DFT results

Within PBEsol, tetragonal Ca1 Co2 Ge2 (I4/mmm) is found to have a mass per unit volume of 6.44 g/cm3 and a total DOS at the Fermi energy of 0.41 per eV per atom.